First-principles data

Calculations on the Mo(acac)3* → Mo(CH3C(O)CC(CH3)O)(acac)2* + H* step on molybdenum (110) bearing 3.4 adsorbed C2H5 per nm² (1.75 nm² cell, acac: acetylacetonate) with optB88-vdW//rev-vdW-DF2 (remark: the same calculation in rev-vdW-DF2 missed its lab check on clean surfaces' barriers) yield an activation barrier relative to the adsorbed reactant of 0.21 eV, an apparent activation barrier, referenced to the gas-phase reactant of -3.73 eV and a ΔΔE_TS (covered − clean, each vs. gas phase) of 2.13 eV. With r²SCAN, we obtain for a Zn atom (bonded to 4 O; 3.66 Å from the defect) at an O vacancy holding one H (charge +1; as H on metal; the missing O was bonded to 3 In and 1 Zn; nearest metals Zn at 2.0 Å, In at 2.3 Å, In at 2.4 Å, In at 2.8 Å and In at 2.8 Å) in amorphous indium gallium zinc oxide with an atomic ratio of In:Ga:Zn = 5:1:6 (remark: such values missed their lab check; a learned potential made the glass; the sign means little, as η is near 1) a ⁶⁷Zn NQCC (C_Q) of -17.3 MHz and an asymmetry parameter of the nuclear quadrupole interaction of 0.98. With r2SCAN+rVV10, we obtain for Pca2₁ Hf0.5Zr0.5O2 with Ge on 6.25% and Ce on 6.25% of the cation sites (at zero stress, one Hf14Zr14Ge2Ce2O64 SQS realization, spatially uniform switching, roles of polar and spacer layers exchanged) (remark: not checked against measurements; the band's highest image may be no saddle; another path to the same state is lower) a ΔEsw (switching barrier) of 53.0 meV per formula unit. With DD-RSH-CAM + a hydrogenic model with r2SCAN's band mass, we obtain for Zn_i in rock-salt PbSe (remark: a lower state may be missing; spin-orbit coupling matters here, and is left out; this method missed its lab check) a (1+/2+) double donor level above the valence band of 0.54 eV, a (1+/2+) double donor level below the conduction band of 0.00 eV, a (0/1+) donor level above the valence band of 0.54 eV and a (0/1+) donor level below the conduction band of 0.00 eV. With LDA, we obtain for Zn/Sb co-substituted rutile TiO2 (4 Zn and 8 Sb per 12 f.u., each replacing one Ti) (lowest-energy configuration found, zero stress, space group P42/mnm, axes of the ideal rutile cell with a ≤ b) (remark: not checked against measurements) a unit cell parameter a of 4.646 Å, a b of 4.646 Å, a c-axis lattice constant of 3.091 Å and a cell volume per formula unit of 33.36 Å³. With PBEsol, we obtain for defect-free fcc Cu (tension normal to (117) at 0 K, lateral lattice fixed, no shear, smallest cell so no slip is possible, tensile stress positive) a tensile stress at 0% strain of 0.0 GPa, a tensile stress at 3% strain of 5.7 GPa, a tensile stress at 6% strain of 10.5 GPa, a tensile stress at 9% strain of 14.6 GPa, a tensile stress at 12% strain of 17.9 GPa and a tensile stress at 15% strain of 20.6 GPa. With HSE06, we obtain for the O_N–Sc_Ga center in α-GaN (lowest formation energy configuration for each q) (remark: not checked against measurements) a formation enthalpy change ΔHf of the defect (q = +1, EF = E_VBM) at -1.5% hydrostatic volumetric strain of 107 meV, a formation enthalpy change ΔHf of the defect (q = +1, EF = E_VBM) at +1.5% hydrostatic volumetric strain of -105 meV, a formation energy at -2% (001) biaxial strain relative to the unstrained crystal, charge state +1, Fermi level at the valence band maximum of 344 meV, a formation energy at +2% (001) biaxial strain relative to the unstrained crystal, charge state +1, Fermi level at the valence band maximum of -223 meV, a formation energy at -1% strain under [100] uniaxial stress relative to the unstrained crystal, charge state +1, energetically most favourable orientation, Fermi level at the valence band maximum of 84 meV and a formation energy at +1% strain under [100] uniaxial stress relative to the unstrained crystal, charge state +1, energetically most favourable orientation, Fermi level at the valence band maximum of -32 meV. Calculations on Pt_Zr in monoclinic ZrO2 in P21/c, #14 (charge +1, spin 1/2, about C1 symmetry, nucleus: O with 1 Pt at 1.93 Å and 2 Zr at 2.34 to 2.38 Å, with the most spin) with HSE06 yield a p-projected spin magnetization within the atom's PAW sphere of 0.520 electrons. With rev-vdW-DF2, we obtain for the reaction Si3H8* → SiH3SiHSiH3* + H* on Si-terminated PtSi(011) (axes b < a < c) precovered with 6.3 Cl per nm² (1.58 nm² cell) (remark: not checked against measurements; the surface itself rearranges) a ΔE_rxn (species adsorbed separately) of 0.16 eV. Calculations on the adsorption system BH2OC(CF3)(CHC(CF3)(O)) on iridium (111) with rev-vdW-DF2 (remark: a bond is so stretched that an adsorbate may be little more than its pieces; a lower, chelated state may have been missed; some starts fell apart, so it may be short-lived) yield a vibrational zero-point energy change accompanying adsorption of -0.16 eV and a ΔΦ_ads at an area of 1.61 nm² per adsorbate of 0.12 eV. With r²SCAN, we obtain for Ir-site Zn at the [1-10] symmetric tilt Σ3 (111) grain boundary in CsCl-type IrAl (lowest-energy site, one solute atom per 0.62 nm²) a minimum Zn-Ir distance from the solute of 2.47 Å, a minimum Zn-Al distance from the solute of 2.54 Å, a net atomic charge of the Zn solute (Bader) of -0.24 e and a Voronoi volume of the Zn solute of 15.0 Å³. Calculations on the Cl_C–Ga_Si center in 4H-SiC (4H polytype, charge -1, spin 1/2, on the hexagonal site of C and the hexagonal site of Si, about C1 symmetry, nucleus: C with 4 Si at 1.84 to 1.89 Å, 1.84 Å from the atom with the most spin) with r2SCAN on HSE06 geometries yield a local spin population from Voronoi analysis of 0.034 electrons. With rev-vdW-DF2, we obtain for the band of the rock of CH2 bonded to C and Ru (mixed with the rock of CH3 bonded to C; C-C stretch of CH3 bonded to C; the higher in wavenumber of 2 such; one mode per cell) at the reacting site after the step Ru(dmbd)(CO)3 → Ru(dmbd)(CO)2* + CO* (dmbd = 2,3-dimethylbutadiene) on bare W(110) (1.1 nm² cell) (remark: not checked against measurements; the product may have lower forms) an IR intensity per cell from the dynamic dipole normal to the surface of 0.2 km/mol. Calculations on Re_Ga in zinc-blende GaP in F-43m, #216 (charge 0, atom: P with 1 Re at 2.29 Å and 3 Ga at 2.38 to 2.39 Å, 2.3 Å from the defect) with PBEsol ΔSCF on r2SCAN geometries (remark: such values missed their lab check, which had only other elements; one k-point can split like atoms by about 0.3 eV) yield a P 2p core-electron binding energy shift (ΔCEBE) relative to the pristine lattice of 0.07 eV. Calculations on O_N in sinoite (Si2N2O) (M_tot = 0 μ_B at q = +1, M_tot = 1 μ_B at q = 0) with HSE06 (remark: one charge is never the lowest (negative U); such energies were too low in their lab check) yield a vertical excitation energy from the defect level to the CBM, initial charge state 0 of 4.93 eV and a vertical emission energy for radiative capture of a hole by the defect in charge state 0 of 1.66 eV. With RPBE//r2SCAN+rVV10, we obtain for the reaction Al-N-H* + Ti(NMe2)4 → Al-N-Ti(NMe2)3* + HNMe2 (next cycle's ligand exchange; following N-H* + AlMe3 → N-AlMe2* + CH4 and then N-AlMe2* + NH3 → N-AlMe(NH2)* + CH4 and then N-AlMe(NH2)* + NH3 → N-Al(NH2)2* + CH4; the grafted Al is bonded to one N and two NH2 of the surface) on β-Si3N4(0001) with NH2 at 6.0 × 10¹⁴ cm⁻² and NH at 6.0 × 10¹⁴ cm⁻² (simulation cell of area 1.50 nm²) (remark: r2SCAN+rVV10 missed its lab check on barriers) a barrier height ΔE‡ referenced to the adsorbed reactant state of 0.90 eV, a barrier height measured from the separated reactants of 1.87 eV, a reverse barrier from the adsorbed products of 0.85 eV and an overall barrier Eb (biggest climb from any state to a downstream state, up to and including desorption) of 1.87 eV. With HSE06 on r2SCAN+rVV10 geometries, we obtain for charge-compensated Sr-doped tetragonal Hf0.5Zr0.5O2 (P42/nmc) with Sr on 3.12% of cation sites and vacancies on 1.56% of O sites (epitaxially strained to the (111) plane of the polar phase at 0% biaxial strain, in its own lowest-energy orientation, single Zr16Hf15SrO63 SQS) (remark: not checked against measurements) a highest occupied electronic level measured from that of the polar Pca2_1 film, with energies lined up at the anions of -0.02 eV and a conduction-band offset relative to the polar Pca21 film (anion-aligned) of 0.52 eV. Calculations on the band of the C-C stretch of CH bonded to two C and Hf (the lower in wavenumber of 2 such; 2 modes per cell) at the reacting site after the step O-H* + HfCp2Cl2 → O-Hf(C5H5)2Cl* + HCl on SiO2(101) (α-cristobalite, 4.9 single silanols/nm²) (simulation cell of 1.6 nm²) with PBEsol (remark: not checked against measurements; the product may have lower forms) yield an IR intensity per cell from the dynamic dipole normal to the surface of 1.6 km/mol. With HSE06, we obtain for nitrogen on the oxygen site near the interface of a-Al2O3 on a-InGaZnO4 (6.6 Å into the amorphous InGaZnO4 from interface 2, at a site bonded to 2 Ga + 1 In + 1 Zn, Fermi level at the VBM of amorphous InGaZnO4, against N2 molecules and O2 molecules) (remark: one site in one model; includes a wider rearrangement of the stack; not converged with the cell's size; its depth differs with its charge; not checked against measurements) a formation energy of the defect with charge q = +1 of 2.97 eV. With harmonic transition-state theory on r2SCAN+rVV10//rev-vdW-DF2, we obtain for SiH3CH3(a) → SiH2CH3(a) + H(a) on Si-terminated t-MoSi2(112) predosed to a coverage of 8.1 Cl atoms/nm² (A = 1.24 nm²) (remark: the same calculation in rev-vdW-DF2 missed its lab check on clean surfaces' barriers; the layer has a lower arrangement that the search missed; the surface itself rearranges; the layer rearranges into a higher form than its reference, and a lower one may exist; may include a further rebuilding of the surface) a log10 of the reactive sticking probability at 300 °C, assuming no blocking by the layer of -14.5. With LAK on r2SCAN geometries, we obtain for an O atom (bonded to 1 In, 2 Ga and 1 Zn; 3.88 Å from the defect) at an O vacancy with one H 2.4 Å away (charge -1; as H on metal; the missing O was bonded to 3 Ga; the metals nearest to the vacant site are Ga at 1.4 Å, Zn at 2.0 Å, Ga at 2.3 Å, Zn at 3.0 Å and Ga at 3.2 Å) in amorphous In-Ga-Zn oxide (In:Ga:Zn = 1:2:1) (remark: such values missed their lab check; a learned potential made the glass; metals trap two of the electrons, and in HSE06 such forms are almost never as stable as charge +1) an oxygen-17 quadrupolar coupling C_Q of 1.91 MHz. With RPBE on r2SCAN geometries, we obtain for vacancy-mediated migration of Ca in RhAl in Pm-3m, #221 (at an Al lattice site with a paired Al vacancy, rich limits bounded by the pure elements or by spontaneously forming vacancies, no competing compounds included) (remark: the same calculation in r2SCAN missed its lab check; an upper bound; diffusion in real samples may be far faster) an activation energy of diffusion with equilibrium vacancies, Rh-rich of 1.83 eV and an activation energy of diffusion with equilibrium vacancies, Al-rich of 3.42 eV. With r²SCAN, we obtain for vacancy-mediated migration of Ga in TiC in Fm-3m, #225 (at a C lattice site with a paired C vacancy, rich limits bounded by the pure elements or by spontaneously forming vacancies, no competing compounds included) (remark: this method missed its lab check; diffusion in real samples may be far faster) an activation energy of diffusion with equilibrium vacancies, Ti-rich of 2.61 eV and an activation energy of diffusion with equilibrium vacancies, C-rich of 3.41 eV. Calculations on a shorted MFM capacitor with a Pca21 Hf0.5Zr0.5O2(001) ferroelectric layer and SrVO3(001) electrodes (SrO termination) (8 cation planes thick, ordered alloy, cubic perovskite SrVO3 strained to fit the film, abrupt single-domain model, polarization counted from cubic fluorite) with r2SCAN+rVV10 (remark: the same calculation in HSE06 missed its lab check; the electrode is strained by up to 6.8%; sensitive to spin) yield an electron Schottky barrier height with polarization pointing away from the interface of 1.54 eV, an electron barrier height for polarization directed toward the interface of 2.27 eV, a p-type Schottky barrier with polarisation pointing away from the interface of 3.08 eV and a φBp at the interface where P points from the film into the electrode of 2.34 eV. With r2SCAN-D4//ωB97X-D3(BJ), we obtain for an intermediate of the ligand exchange WCl6 + Al(N(CH3)2)3 → W(N(CH3)2)Cl5 + Al(N(CH3)2)2Cl in the gas phase (spin multiplicity 1, containing both the breaking and the forming bonds) (remark: not checked against measurements) an enthalpy relative to the separated reactants at 298 K of -33.8 kJ mol⁻¹. Calculations on an O atom (bonded to 2 In, 1 Ga and 1 Zn; 3.08 Å from the defect) at an O vacancy (charge +2; the missing O was bonded to 2 In, 1 Ga and 1 Zn; nearest metals In at 2.3 Å, In at 2.3 Å, Ga at 2.3 Å, Zn at 2.4 Å and Ga at 3.6 Å) in amorphous indium gallium zinc oxide with an atomic ratio of In:Ga:Zn = 3:2:1 with r²SCAN (remark: not checked against measurements; a learned potential made the glass; includes a lasting rearrangement of the glass; without the cell's charged background, about 0.2 eV higher per unit of positive charge; with the core hole its sign may differ) yield an initial-state O 1s core-level binding energy shift relative to the O average in the defect-free film of 0.44 eV and an initial-state ΔBE(O 1s) vs. the same atom without the defect of 0.26 eV. With HSE06 on r2SCAN geometries, we obtain for an O atom (bonded to 3 Ga; 3.58 Å from the defect) at interstitial H (charge +1; as a hydroxyl; nearest metals Ga at 2.4 Å, Ga at 2.4 Å, Ga at 2.7 Å, In at 3.1 Å and Ga at 3.1 Å) in amorphous indium gallium zinc oxide with an atomic ratio of In:Ga:Zn = 1:4:1 (remark: such values missed their lab check; a learned potential made the glass) an oxygen-17 quadrupolar coupling C_Q of 6.23 MHz. Calculations on the reaction SiH4 → SiH3* + H* (dissociative adsorption) on pristine Co(0001) surface (surface supercell of 0.84 nm²) with r2SCAN+rVV10 (remark: not checked against measurements) yield a pre-reaction adsorption energy, negative when bound of -2.01 eV, an energy change on going from the separated reactants to the product of -2.21 eV and an E(product, best site found) − E(separated reactants) of -2.32 eV. With PBEsol on HSE06 geometries, we obtain for Pd_Hf in baddeleyite-type HfO2 (charge -3, spin 1/2, about C1 symmetry, nucleus: Hf with 7 O at 1.95 to 2.29 Å, 3.67 Å from the atom with the most spin) (remark: hardly checked against measurements for such a metal; the isotropic part lacks core polarization) an A_iso(¹⁷⁷Hf) of 7.15 MHz and a dipolar ¹⁷⁷Hf hyperfine coupling constant T (A∥ = a_iso + 2T) of -0.57 MHz. Calculations on the H2O2/NH3(aq) oxidation of Si(OH)3-H (Si-H bond) (3 extra explicit H2O, preassociated etchant at 1 mol/L, multistep oxidation) with ωB97M-V/SMD//B3LYP-D4 (remark: this method missed its lab check; probably too high, as this functional overestimates saddles with a long O-O bond) yield a Gibbs energy at 25 °C of the second activated complex (formation of H–O, scission of Si–H and O–O, transfer of hydrogen) taking the separated reactants as zero of 85.9 kJ mol⁻¹. With HSE06, we obtain for the Mg_Ti–v_O center in rutile TiO2 (charge +1, spin 1/2, about C1 symmetry, nucleus: Mg with 5 O at 1.95 to 2.02 Å, part of the defect, 2.0 Å from the atom with the most spin) (remark: this charge is never the stable one; the isotropic part lacks core polarization) an A_iso(²⁵Mg) of 3.45 MHz and a ²⁵Mg axial hyperfine parameter b (A∥ = a + 2b) of -0.29 MHz. Calculations on an O atom (bonded to 1 In and 3 Zn; 2.91 Å from the defect) at an O vacancy holding one H (charge +1; as H on metal; the missing O was bonded to 3 In and 1 Zn; nearest metals In at 2.0 Å, Zn at 2.3 Å, In at 2.4 Å, In at 2.5 Å and Zn at 2.8 Å) in amorphous indium gallium zinc oxide with an atomic ratio of In:Ga:Zn = 2:1:3 with r²SCAN (remark: not checked against measurements; a learned potential made the glass; without the cell's charged background, about 0.2 eV higher per unit of positive charge; with the core hole its sign may differ) yield an initial-state O 1s core-level binding energy shift relative to the O average in the defect-free film of -0.26 eV and an initial-state ΔBE(O 1s) vs. the same atom without the defect of 0.25 eV.